| Formula | Symmetry | Case | Functional | Remark | IP [eV] |
|---|---|---|---|---|---|
| PbCdSe2 | P63mc | (10-10) surface, 7.3 Å film | HSE06@PBE | - | 5.7 |
| CaPb₂Br₆ | - | neutral Pb-on-Br antisite (next to 3 Pb) in a sheet, supercell size: 27 atoms | DFT-HSE06 | doubtful | 5.6 |
| RbMgBi(100) surface | P4/nmm, no. 129 | 4.9 Å slab | DFT-r2SCAN | - | 2.9 |
| ordered ScOCl₀.₅Br₀.₅ | Pmm2, no. 25 | atomically thin sheet, thickness of 2 layers | N12 | doubtful | 7.4 |